crystal  symmetry  theory  remark  net spin moment [μ_B/atom]
α-manganese sulfide  No. 225  DFT-PBE  not the ground state  2.27